Computed values

TaNbSb2 (space group Cm) / DFT (r2SCAN) / formation energy: -0.1 eV/atom
SnF4 (space group I4/mmm), +1.6% biaxial strain in the (001) plane / rev-vdW-DF2 / electron effective mass m*: 0.59 m_e
Ba2SnZrO6 (space group P4/mmm) / PBE+D3(BJ)-ATM / compression modulus: 149 GPa
Th5Sn3 (space group P6_3/mcm) / DFT (PBEsol) / minimum optical phonon frequency ω_min at the Γ point (imaginary modes negative): 37.75 cm^-1
CdMnSeTe (space group Cm) / hybrid DFT (HSE06) / theoretical bandgap energy: 1.6 eV
NiCuSn3 (space group P3m1) / PET-OMat-S (machine-learned potential) / minimum optical phonon frequency ω_min at the Γ point (imaginary modes negative): 57.10 cm^-1
Al2Te3 (space group Cc) / DFT (r2SCAN) (remark: doubtful: it includes the strain energy of another functional's geometry) / formation energy: -0.5 eV/atom [observed: Al2Te3 (phase not stated): formation enthalpy -318.8 kJ/mol (298 K)]
Si2GeO6 (space group C222) / HSE06@PBE / theoretical bandgap energy: 6.6 eV